Simulation summary

| formula | symmetry | case | functional | DMFT refractive index n in the long-wavelength limit |
|---|---|---|---|---|
| AlVO3 | R-3, no. 148 | double counting: following, bands: r2scan, kelvin: 600, wavelength: 633 | r2SCAN+DMFT at 600 K with a U on the anions, paramagnetic, at long wavelengths | 1.85 |
| SrV4O10 | P-1, no. 2 | - | r2SCAN+DMFT at 600 K with no U on the anions, paramagnetic, at long wavelengths | 2.545 |